When hexagonal SrTl2 (P63/mmc, hexagonal) is calculated with DFT (PBEsol), the phonon-limited electrical resistivity at 300 K in the lowest-resistivity direction is 38.35 μΩ·cm, the ratio of the resistivity along the least conductive direction to that along the most conductive is 1.30, the ρph(77 K) from Ziman's resistivity formula is 9.56 μΩ·cm, the phonon-limited (1/ρ)(dρ/dT) at T = 300 K is 0.339 % per K, the Drude scattering time τ at 300 K is 13.9 fs and the Drude plasma frequency ωp from PBEsol is 2.91 eV.
When LaPd2Al3 (P6/mmm) is calculated with DFT (PBEsol), the phonon-limited electrical resistivity at 300 K in the lowest-resistivity direction is 14.49 μΩ·cm, the ratio of the resistivity along the least conductive direction to that along the most conductive is 1.22, the ρph(77 K) from Ziman's resistivity formula is 2.73 μΩ·cm, the phonon-limited (1/ρ)(dρ/dT) at T = 300 K is 0.36 % per K, the Drude scattering time τ at 300 K is 10.1 fs and the Drude plasma frequency ωp from PBEsol is 5.42 eV.
We ran DFT (PBEsol) on tetragonal LaZn2Ga2 (I4/mmm, tetragonal) and found that its phonon-limited electrical resistivity at 300 K in the lowest-resistivity direction is 12.94 μΩ·cm, its ratio of the resistivity along the least conductive direction to that along the most conductive is 1.18, its ρph(77 K) from Ziman's resistivity formula is 2.52 μΩ·cm, its phonon-limited (1/ρ)(dρ/dT) at T = 300 K is 0.352 % per K, its Drude scattering time τ at 300 K is 13.9 fs and its Drude plasma frequency ωp from PBEsol is 5.08 eV.
When tetragonal CaNi2P2 (I4/mmm, tetragonal) is calculated with DFT (r2SCAN), the phonon-limited electrical resistivity at 300 K in the lowest-resistivity direction is 9.62 μΩ·cm, the ratio of the resistivity along the least conductive direction to that along the most conductive is 1.91, the phonon contribution to the resistivity at 77 K (Ziman formula, r2SCAN meta-GGA) is 1.79 μΩ·cm, the temperature coefficient of resistivity (TCR) due to electron-phonon scattering at 300 K, calculated with r2SCAN is 0.38 % per K, the Drude momentum relaxation time at T = 300 K calculated with r²SCAN is 15.7 fs and the ħω_p (r²SCAN) is 4.70 eV.
We ran DFT (r2SCAN) on rhombohedral Zr2SiTe2 (R-3m, rhombohedral) and found that its phonon-limited electrical resistivity at 300 K in the lowest-resistivity direction is 20.13 μΩ·cm, its ratio of the resistivity along the least conductive direction to that along the most conductive is 3.41, its phonon contribution to the resistivity at 77 K (Ziman formula, r2SCAN meta-GGA) is 3.98 μΩ·cm, its temperature coefficient of resistivity (TCR) due to electron-phonon scattering at 300 K, calculated with r2SCAN is 0.37 % per K, its Drude momentum relaxation time at T = 300 K calculated with r²SCAN is 14.6 fs and its ħω_p (r²SCAN) is 3.57 eV.
We ran DFT (PBEsol) on tetragonal BaRh2Si2 (I4/mmm, tetragonal) and found that its phonon-limited electrical resistivity at 300 K in the lowest-resistivity direction is 11.61 μΩ·cm, its ratio of the resistivity along the least conductive direction to that along the most conductive is 2.10, its ρph(77 K) from Ziman's resistivity formula is 2.71 μΩ·cm, its phonon-limited (1/ρ)(dρ/dT) at T = 300 K is 0.38 % per K, its Drude scattering time τ at 300 K is 23.4 fs and its Drude plasma frequency ωp from PBEsol is 3.42 eV.
We ran DFT (PBEsol) on CoSn-type PtTl and found that its phonon-limited electrical resistivity at 300 K in the lowest-resistivity direction is 5.19 μΩ·cm, its ratio of the resistivity along the least conductive direction to that along the most conductive is 10.56, its ρph(77 K) from Ziman's resistivity formula is 2.93 μΩ·cm, its phonon-limited (1/ρ)(dρ/dT) at T = 300 K is 0.34 % per K, its Drude scattering time τ at 300 K is 13.1 fs and its Drude plasma frequency ωp from PBEsol is 5.35 eV.
When trigonal PdPtSn2 (P-3m1, trigonal) is calculated with DFT (PBEsol), the phonon-limited electrical resistivity at 300 K in the lowest-resistivity direction is 6.83 μΩ·cm, the ratio of the resistivity along the least conductive direction to that along the most conductive is 2.64, the ρph(77 K) from Ziman's resistivity formula is 1.77 μΩ·cm, the phonon-limited (1/ρ)(dρ/dT) at T = 300 K is 0.35 % per K, the Drude scattering time τ at 300 K is 11.1 fs and the Drude plasma frequency ωp from PBEsol is 7.14 eV.